Calculated properties

## α-quartz SiO2(0001) with 9.7 geminal silanols per nm², etch step (*O)2SiF2 + HF(g) + MeOH(g) → (*O)SiF3 + *OH + CH3OH(g) (HF breaking the Si-O back bond, with MeOH as the proton's relay), 1.44 nm² cell
r²SCAN+rVV10 results
change in outward dipole moment per cell after the reaction step and removal of any gaseous product, relative to the surface before the step: 0.01 e Å

## (111)-oriented germanium in which every top surface atom carries one H atom, etch step (*Ge)3Ge(OH) + H2O(g) → (*Ge)2Ge(OH)2 + *GeH (H2O breaking the Ge-Ge back bond), 1.25 nm² surface cell
r²SCAN+rVV10 results
μ$_{⊥}$(TS) − μ$_{⊥}$(initial surface) per cell, positive toward the vacuum: 0.04 e Å
Hirshfeld atomic charge q(O) of the reacting atom at the TS: -0.20 e
Hirshfeld atomic charge q(H) of the reacting atom at the TS: 0.01 e
out-of-plane dipole change per cell with the reaction products still adsorbed (relative to the surface before reaction, positive outwards): -0.03 e Å